[PET-OMAD-S (machine-learned potential)] Rh2Pt in Cmcm, no. 63: heat of formation = 0.03 eV per atom
[GGA-PBEsol] ordered Na0.5Li0.5SnI3 in R3, no. 146: heat of formation = -0.96 eV per atom
[MACE-MPA-0+D3(BJ) (machine-learned potential)] Ba3TiSe5 in I4/mcm: heat of formation = -1.78 eV per atom
[HSE] PdNa2O2 in R-3m, no. 166: heat of formation = -0.55 eV per atom
[r²SCAN] Al2PdF6 in Fm-3m, no. 225: heat of formation = -1.32 eV per atom
[LDA] ordered CGe0.5Si2.5 in P3m1, no. 156: heat of formation = 0.30 eV per atom
[MACE-MPA-0 (machine-learned potential)] SnIn3Rh2 in Fmm2, no. 42: heat of formation = -0.37 eV per atom
[SCAN] AlAgTe2 in I-42d, no. 122: heat of formation = -0.39 eV per atom
[MACE-MPA-0 (machine-learned potential)] PdPtRhZr in Pmmm, no. 47: heat of formation = -0.88 eV per atom
[r²SCAN+rVV10] Ag8BC3 in Pm-3m, no. 221 (remark: doubtful: it includes the strain energy of another functional's geometry): heat of formation = 1.32 eV per atom
[r²SCAN+SOC] Ta3HfP2 in I4mm, no. 107: heat of formation = -0.73 eV per atom
[vdW-DF2] InKC2O6 in R-3, no. 148: heat of formation = -1.77 eV per atom
[GGA-PBEsol] Be3Hg3Se4Te2 in P3m1, no. 156: heat of formation = -0.29 eV per atom
[r²SCAN+SOC] InHfTaC in P-6m2, no. 187: heat of formation = -0.68 eV per atom
[PBEsol+D3] Mg2GeSe4 in I-42m, no. 121 (remark: doubtful: it relaxed to a cell whose proportions differ from the given one's by over 8%): heat of formation = -0.80 eV per atom
[HSE] Sr9Te2Se in C2/m, no. 12: heat of formation = -0.92 eV per atom
[LDA] W2NbCN2 in Cm, no. 8: heat of formation = -1.00 eV per atom
[r²SCAN] HfIn2MgO6 in R3, no. 146: heat of formation = -2.60 eV per atom
[rev-vdW-DF2] Mg5SSeTe3 in R3m (remark: doubtful: it includes the strain energy of another functional's geometry): heat of formation = -1.06 eV per atom
[HSE] MgScS2 in R-3m: heat of formation = -1.72 eV per atom
[GGA-PBEsol] Sn2CP4 in Aea2, no. 41: heat of formation = 0.42 eV per atom
[PET-MAD-S 1.6 (machine-learned potential)] ScPt2In in P4/mmm: heat of formation = -0.99 eV per atom
[OFR2] Zr4BN3 in Pm-3m: heat of formation = -1.70 eV per atom
[optB88-vdW] Ga2Al3InN6 in Cm, no. 8 (remark: doubtful: it includes the strain energy of another functional's geometry): heat of formation = -1.07 eV per atom